Within optB88-vdW//rev-vdW-DF2, PF₃(ads) on Rh(111) (remark: the same calculation in rev-vdW-DF2 missed its lab check) is found to have a surface binding energy of the adsorbate, Eb (negative if bound) of -1.81 eV and a reaction energy to form it from the gases HF, PH₃ and H₂ of -3.35 eV. Within r2SCAN+rVV10, the reaction Si-N + H2 → Si-H + H-N of one molecule with one Si-N bond in amorphous SiOCN with 11 at.% H (Si₄₀O₄₀N₁₈C₁₀H₁₄ model) (single site picked for low TS energy, d(Si–N) = 1.73 Å, attacked Si coordination 2 O + 1 N + 1 C, leaving N coordination 3 Si, ∠Si–N–Si = 107° and 135° from that bond) (remark: the glass is a bond-switching model; the highest of 2 saddles; the attacked bond doesn't fully break) is found to have a ΔE_ZPE at the TS (vs. free gas + empty glass) of 0.21 eV. Within DFT-r2SCAN, an O atom (bonded to 2 In and 2 Zn; 3.73 Å from the defect) at interstitial H (charge +1; as a hydroxyl; nearest metals Zn at 2.4 Å, Zn at 2.4 Å, In at 2.5 Å, Zn at 2.8 Å and In at 2.9 Å) in amorphous In-Ga-Zn oxide (In:Ga:Zn = 5:1:6) (remark: not checked against measurements; a learned potential made the glass; without the cell's charged background, about 0.2 eV higher per unit of positive charge; with the core hole its sign may differ) is found to have an initial-state oxygen 1s core-electron binding energy minus its mean value in the film without defects of 0.25 eV and an O 1s binding energy shift in the initial-state approximation, relative to the same atom without the defect of 0.05 eV. SiH₂F₂* → SiHF₂* + H* on the Si-terminated C54-TiSi₂(111) surface was studied in rev-vdW-DF2 (remark: not checked against measurements), where its ΔE_rxn (species adsorbed separately) equals -0.29 eV.